First-principles data

Formula  Symmetry  Case  Method  sum of Cl atomic spin populations [electrons]  sum of S atomic spin populations [electrons]  sum of Si atomic spin populations [electrons]
diamond cubic Si  Fd-3m  S_Si–Cl_i pair, q = 0, S = 1/2, approximate Cs symmetry  PBEsol on HSE06 geometries  0.02  0.02  0.96